compound	space group	theory	colour CIELAB (L*)	colour CIELAB (a*)	colour CIELAB (b*)	colour CIELAB (C*)
Zn₁₃Ga₃	Amm2, #38	r2SCAN	80	0.00	-4	4
YScMgAg	F-43m	r2SCAN	69	6	-6	8